Simulation summary

HSE06 predicts that interstitial Ti in B-Ta2O5 in C2/c (with the pure elements as reservoirs) (remark: a lower state may be missing; a hybrid suits this metal reservoir poorly; not checked against measurements) has a formation energy in the 0 charge state with the Fermi level at the valence band maximum of 0.06 eV.

r2SCAN with HSE06 band edges gives Ar at an interstitial site in tetragonal ZrO2 (in the growth that favours it most, with chemical potentials relative to the elements of 0 eV for Ar) (remark: a lower state may be missing; an unsure finite-size correction; not checked against measurements) a formation energy in the +4 charge state with the Fermi level at the valence band maximum of 0.25 eV.

r2SCAN with HSE06 band edges predicts that substitutional P in C in Fd-3m (in the growth that favours it most, with chemical potentials relative to the elements of 0 eV for P and 0.12 eV for C) (remark: the defect may not keep this charge in a larger cell; not checked against measurements) has a formation energy in the -1 charge state with the Fermi level at the valence band maximum of 12.86 eV.

r2SCAN with HSE06 band edges predicts that O-site N in ordered Hf0.5Zr0.5O2 in P-1 (an ordered alloy, on the 2i site with 1 Hf + 2 Zr + 1 O neighbours at a mean 2.20 Å, in the growth that favours it most, with chemical potentials relative to the elements of -1.03 eV for N and -4.13 eV for O) (remark: not checked against measurements) has a formation energy in the +3 charge state with the Fermi level at the valence band maximum of -2.15 eV, a formation energy in the +2 charge state with the Fermi level at the valence band maximum of -0.96 eV, a formation energy in the +1 charge state with the Fermi level at the valence band maximum of 0.79 eV, a formation energy in the 0 charge state with the Fermi level at the valence band maximum of 2.42 eV, a formation energy in the -1 charge state with the Fermi level at the valence band maximum of 4.47 eV and a defect formation energy E^f for a mid-gap Fermi level of 1.78 eV.